Task: estimate the SevenNet-l3i5 (machine-learned potential) result for weberite-type Gd3NbO7 in C222_1 (at 5 GPa).
Answer: volume 13.7 Å³/atom